Q: What does ωB97X-D3(BJ) give for the transition structure for gas-phase silyl-group transfer between Zn(CH3)2 and SiH4 to form Zn(SiH3)(CH3) and CH4 (singlet pathway)?
A: The H···C separation in the nascent bond is 1.59 Å and the Mayer bond order of the forming H-C bond is 0.26.

Q: What does ωB97X-D3(BJ) give for the transition structure for gas-phase silyl-group transfer between Pt(CH3)2(CO)2 and SiH4 to form Pt(SiH3)(CH3)(CO)2 and CH4 (singlet pathway, elementary step 1 of 2)?
A: The hydrogen–carbon distance for the bond that the reaction forms is 2.68 Å and the H–C Mayer BO (bond made in the reaction) is 0.00.

Q: What does ωB97X-D3(BJ) give for the addition channel of the gas-phase WO2Cl2 + CH4 reaction leading to W(CH3O)(OH)Cl2?
A: The H···C separation in the product after cleavage of this bond is 4.72 Å, the Mayer bond order of the broken H-C bond in the product is 0.00, the d(H–O) of the new bond in the product is 0.97 Å, the H–O Mayer bond order in the product (new bond) is 0.93, the d(C–O) of the new bond in the product is 1.42 Å and the C–O Mayer bond order in the product (new bond) is 0.86.

Task: estimate the ωB97X-D3(BJ) result for the transition state of the gas-phase silylation MoCp(CO)2(NO) + SiH4 → Mo(SiH3)(CO)2(NO) + CpH (singlet path).
Answer: H···C separation in the nascent bond 1.17 Å and Mayer bond order of the forming H-C bond 0.78

Task: estimate the ωB97X-D3(BJ) result for the transition state of the gas-phase reaction Hf(MeCp)2(CH3)2 + Si(OH)(NH2)3 → Hf(OSi(NH2)3)(MeCp)(CH3)2 + MeCpH (singlet path; second reactant: a molecular model of a silanol on nitride; surface modeled: silicon nitride; MeCpH: 1-methylcyclopentadiene).
Answer: H···C separation in the nascent bond 1.40 Å and Mayer bond order of the forming H-C bond 0.49

Task: estimate the ωB97X-D3(BJ) result for the gas-phase reaction Al(CH3)3 + Si(OOH)(OSiH3)3 → Al(OOSi(OSiH3)3)(CH3)2 + CH4 (second reactant: a molecular model of a hydroperoxide; surface modeled: silica).
Answer: r_H–C (new bond in product 2) 1.10 Å and Mayer bond order of the new H-C bond in the second product 1.00

Q: What does ωB97X-D3(BJ) give for the transition state of the gas-phase reaction Al(CH3CH(CH3)O)(CH3)2 + SiH3OH → Al(CH3CH(CH3)O)(OSiH3)(CH3) + CH4 (singlet path; second reactant: a molecular model of a lone silanol, in its smallest model; surface modeled: silica)?
A: The H···C separation in the nascent bond is 1.54 Å and the Mayer bond order of the forming H-C bond is 0.33.

Q: What does ωB97X-D3(BJ) give for the transition state of the gas-phase protolysis Mo(CH2CHCH2)Cp(CO)2 + CH3OH → Mo(CH3O)Cp(CO)2 + CH3CHCH2 (singlet pathway)?
A: The H···C separation in the nascent bond is 1.35 Å and the Mayer bond order of the forming H-C bond is 0.58.

Task: estimate the ωB97X-D3(BJ) result for the transition state of the gas-phase protolysis Nb(CH3)3Cl2 + HCl → Nb(CH3)2Cl3 + CH4 (singlet path).
Answer: H···C separation in the nascent bond 1.47 Å and Mayer bond order of the forming H-C bond 0.26

Q: What does ωB97X-D3(BJ) give for the reactant complex of the gas-phase protolysis Ir(MeCp)(chd) + HCl → Ir(chd)Cl + MeCpH (singlet; MeCpH: 1-methylcyclopentadiene, chd: 1,3-cyclohexadiene)?
A: The hydrogen–carbon distance for the bond that the reaction forms is 2.63 Å and the H–C Mayer BO (bond made in the reaction) is 0.00.

Q: What does ωB97X-D3(BJ) give for the transition state of the gas-phase protolysis Ir(MeCp)(cod) + HCOOH → Ir(HCOO)(cod) + MeCpH (singlet path; MeCpH: 1-methylcyclopentadiene, cod: 1,5-cyclooctadiene)?
A: The H···C separation in the nascent bond is 1.40 Å and the Mayer bond order of the forming H-C bond is 0.45.

Q: What does ωB97X-D3(BJ) give for the reactant complex of the gas-phase reaction Al(CH3CH(CH3)O)(CH3)2 + SiH3NHSiH3 → Al(CH3CH(CH3)O)(N(SiH3)2)(CH3) + CH4 (singlet; second reactant: a molecular model of an imide bridge; surface modeled: silicon nitride)?
A: The hydrogen–carbon distance for the bond that the reaction forms is 3.12 Å and the H–C Mayer BO (bond made in the reaction) is 0.00.